Calculated properties

Calculations on tetragonal ordered Ga0.5Al0.5P (P-4m2, tetragonal) with r2SCAN+rVV10 yield a net magnetization of 0.00 Bohr magnetons per atom.
Calculations on Li3Sb (110) grown on Si3Ge (112) [diamond structure (110)] with r2SCAN+rVV10 yield a W_sep of 1.57 J m-2, a minimum atom–atom distance between film and substrate of 2.54 Å and an interface dipole potential step ΔV of -1.04 eV.
Calculations on Ir (100) grown on CaHCl (001), fit 2 with r2SCAN+rVV10 yield a minimum atom–atom distance between film and substrate of 2.51 Å and an interface dipole potential step ΔV of 1.26 eV.
With r2SCAN+rVV10, we obtain for hexagonal C (0001) grown on Cu2ZnGeSe4 (101) a minimum atom–atom distance between film and substrate of 3.27 Å and an interface dipole potential step ΔV of -0.446 eV.
Calculations on AlInN2 (100) [wurtzite (11-20)] grown on MoSe2 (0001) with r2SCAN+rVV10 yield a W_sep of 0.463 J m-2, a minimum atom–atom distance between film and substrate of 2.99 Å and an interface dipole potential step ΔV of 0.170 eV.
Calculations on LaH2 (111) grown on LaRh2 (111) with r2SCAN+rVV10 yield a W_sep of 1.94 J m-2, a minimum atom–atom distance between film and substrate of 1.69 Å and a Φ(LaH2) − Φ(LaRh2) of -0.544 eV.
Calculations on P63/mmc Re(10-10) on R-3m CuAlO2(01-12) with r2SCAN+rVV10 yield a minimum atom–atom distance between film and substrate of 2.09 Å and an interface dipole potential step ΔV of 0.843 eV.
With r2SCAN+rVV10, we obtain for Ta2B (101) grown on NbAs (103) a W_sep of 3.35 J m-2, a minimum atom–atom distance between film and substrate of 2.23 Å and a Φ(Ta2B) − Φ(NbAs) of -1.27 eV.